According to r2SCAN+rVV10, the etch step (*Si)2(*SiH)SiF + HF(g) → (*Si)2SiF2 + *SiH2 (HF breaking the Si-Si dimer bond; doped with As; As in place of a subsurface Si, two bonds from the site) on Si(100)-2×1 with the dangling bond of every dimer atom saturated by one H (supercell cross-section 1.18 nm²) (remark: a state is metallic, and so sensitive to the k-mesh) has a change in zero-point energy from the adsorbed reactant to the transition state of -0.10 eV, a zero-point vibrational energy (ZPVE) contribution to the transition state energy relative to isolated reactants of -0.03 eV and a zero-point contribution to the adsorption energy of the reactant of 0.07 eV.